* ordered W0.5Mo0.5N in P3m1, P3m1 order with 12% unlike pairs: GGA-PBEsol ΔHf -0.5 eV per atom
* CdZn2PSb in P4mm: GGA-PBE ΔHf 0.1 eV per atom
* LaAu in Pm-3m: r2SCAN+rVV10 ΔHf -0.8 eV per atom
* ordered Sn0.5Si0.5O2 in P2: SevenNet-0+D3(BJ) (machine-learned potential) ΔHf -2.1 eV per atom
* Cs6OBr4 in R-3c: MACE-MPA-0+D3(BJ) (machine-learned potential) ΔHf -1.8 eV per atom
* Al2B2N3P in Pmm2: rVV10 ΔHf -0.6 eV per atom
* WReS2Se2 in R3m: PET-OMAD-S (machine-learned potential) (remark: doubtful: it includes the strain energy of another functional's geometry) ΔHf -0.5 eV per atom
* ordered Ta0.25Nb0.75P in C2: PET-OMAD-S (machine-learned potential) ΔHf -1.1 eV per atom
* CoNi3Si4 in R3: r²SCAN (remark: doubtful: it includes the strain energy of another functional's geometry) ΔHf -0.4 eV per atom
* niobium tin carbide MAX phase in P63/mmc: r²SCAN ΔHf -0.5 eV per atom
* K6MgTe4 in P63mc: PBE+D3(BJ) (remark: doubtful: it includes the strain energy of another functional's geometry) ΔHf -1.1 eV per atom
* HfZrSe2Te2 in P2/m: rev-vdW-DF2 ΔHf -1.1 eV per atom
* RuCoNi in I4mm: GGA-PBEsol (remark: doubtful: it includes the strain energy of another functional's geometry) ΔHf 0.1 eV per atom
* L13 Pt3Cu: revPBE (remark: doubtful: it includes the strain energy of another functional's geometry) ΔHf -0.1 eV per atom
* NbWS2Se2 in P3m1: rev-vdW-DF2 ΔHf -0.9 eV per atom
* Dy2ScFe2 in P4/mbm: GGA-PBE ΔHf 0.0 eV per atom